Calculated properties

With PET-MAD-S 1.6 (machine-learned potential), we obtain for Rb₂Au₂SeTe (No. 38) (remark: without LO-TO splitting) a maximum zone-center phonon frequency (no LO-TO splitting) of 215 cm⁻¹. With PET-OMAD-S (machine-learned potential), we obtain for CaTi2WO8 (C2/m) (remark: doubtful: it relaxed to a cell whose proportions differ from the given one's by over 8%; without LO-TO splitting) a maximum zone-center phonon frequency (no LO-TO splitting) of 863 cm⁻¹. With PET-OMAD-S (machine-learned potential), we obtain for CaYPt₂ (No. 38) (remark: without LO-TO splitting) a maximum zone-center phonon frequency (no LO-TO splitting) of 220 cm⁻¹. With PET-MAD-S 1.6 (machine-learned potential), we obtain for MgY₃Ir₂RhZn₂ (No. 38) (remark: without LO-TO splitting) a maximum zone-center phonon frequency (no LO-TO splitting) of 281 cm⁻¹. With DFT (PBEsol), we obtain for Nb₄W₃ (No. 166) (remark: without LO-TO splitting) a maximum zone-center phonon frequency (no LO-TO splitting) of 247 cm⁻¹. Calculations on SrPdNiZn (R3m) with DFT (PBEsol) (remark: without LO-TO splitting) yield a maximum zone-center phonon frequency (no LO-TO splitting) of 240 cm⁻¹. Calculations on GaGe₂Bi (No. 122) with PET-OMat-S (machine-learned potential) (remark: without LO-TO splitting) yield a maximum zone-center phonon frequency (no LO-TO splitting) of 246 cm⁻¹. With DFT (PBEsol), we obtain for ZrRuIrAl (No. 216) (remark: without LO-TO splitting) a maximum zone-center phonon frequency (no LO-TO splitting) of 286 cm⁻¹. Calculations on Ru₇Co (No. 187) with DFT (PBEsol) (remark: without LO-TO splitting) yield a maximum zone-center phonon frequency (no LO-TO splitting) of 280 cm⁻¹. Calculations on La₂RhPdGe₄ (No. 38) with MACE-MPA-0 (machine-learned potential) (remark: without LO-TO splitting) yield a maximum zone-center phonon frequency (no LO-TO splitting) of 224 cm⁻¹. Calculations on Sc3Hf2ZrN6 (C2/m) with PET-OMat-S (machine-learned potential) (remark: without LO-TO splitting) yield a maximum zone-center phonon frequency (no LO-TO splitting) of 571 cm⁻¹. With DFT (PBEsol), we obtain for Cd2Hg2ZnS5 (I-4m2) (remark: without LO-TO splitting) a maximum zone-center phonon frequency (no LO-TO splitting) of 291 cm⁻¹. Calculations on MgCd₄S₃Te₂ (No. 119) with DFT (PBEsol) (remark: without LO-TO splitting) yield a maximum zone-center phonon frequency (no LO-TO splitting) of 302 cm⁻¹. With DFT (PBEsol), we obtain for KBaSb (No. 216) (remark: without LO-TO splitting) a maximum zone-center phonon frequency (no LO-TO splitting) of 117 cm⁻¹. Calculations on MnFe₂PdNi₂ (No. 99) with MACE-MPA-0 (machine-learned potential) (remark: without LO-TO splitting) yield a maximum zone-center phonon frequency (no LO-TO splitting) of 234 cm⁻¹. Calculations on Ti₂Co₃Al (No. 65) with EAM (force field) (remark: without LO-TO splitting) yield a maximum zone-center phonon frequency (no LO-TO splitting) of 308 cm⁻¹.